Simulation summary

NaCeS2 (sodium cerium sulfide) in R-3m, no. 166 by MVS → largest single-site spin moment (m_max) 1.072 Bohr magnetons